Simulation summary

We ran HSE06 on Sr2Sc2(B2O5)(BO3)2 [P-1] and found that its calculated band gap is 6.47 eV.
We ran r²SCAN+rVV10 on Ag5Te3 [I4/mcm] and found that its real part of the dielectric constant at a wavelength of 633 nm is 16 and its absorptive part ε_2 of the complex permittivity for 633 nm light is 11.
When CrMn2Co [Fm-3m] is calculated with r2SCAN, the d_NN(Cr–Mn) is 2.55 Å and the d_NN(Mn–Co) is 2.55 Å.
When PdSnSe3 [C2/m] is calculated with r²SCAN+rVV10, the shear modulus is 12.6 GPa, the modulus of elasticity in tension is 32.9 GPa, the Poisson ratio is 0.30, the density ρ is 5.80 g/cm^3, the bulk modulus (K) is 23.5 GPa and the universal anisotropy index A^U is 3.3.